Computed values

At the DFT-HSE06 level, the (120) facet of wurtz-stannite Cu2MgSiS4 (top layer CuS, then Mg, S and S, from the bulk band edges) shows a conduction band minimum below the vacuum level of 2.68 eV.
According to DFT-r2SCAN, the (110) facet of Sr2AgCuO4 [P4/mmm] (top layer AgCuO2, then O and, on the other side, top layer O, then 2 Sr) has an average surface energy of 1.10 J/m2 and a half the trace of the mean surface stress tensor (tensile positive) of 2.0 N/m.
At the r2SCAN with HSE06 band edges level, N on O's site in tetragonal SrTiO3 [I4/mcm] (site 4a at 0 0 0.25) (remark: By its imaginary polar vibration the perfect crystal would distort at 0 K, and these numbers are for the undistorted form) shows a zero-phonon line for electron capture in charge state 0 of 1.99 eV, a relaxation energy for electron capture in charge state 0 of 1.05 eV, a mean phonon energy ħω for electron capture at q = 0 of 62 meV, a lower limit on the Huang–Rhys factor for electron capture by a center of charge 0 of 17.0, a classical nonradiative multiphonon (NMP) barrier for electron capture in charge state 0 of 0.21 eV and an emission peak energy for radiative electron capture in charge state 0 of 0.94 eV.
At the r2SCAN with HSE06 band edges level, N on O's site in Ca5ZnO6 [C2/m] (site 8j at 0.24 0.34 0.75) (remark: further charges may be stable) shows a zero-phonon line for electron capture in charge state 0 of 2.94 eV, a relaxation energy for electron capture in charge state 0 of 1.05 eV, a mean phonon energy ħω for electron capture at q = 0 of 52 meV, a lower limit on the Huang–Rhys factor for electron capture by a center of charge 0 of 20.4, a classical nonradiative multiphonon (NMP) barrier for electron capture in charge state 0 of 0.85 eV and an emission peak energy for radiative electron capture in charge state 0 of 1.89 eV.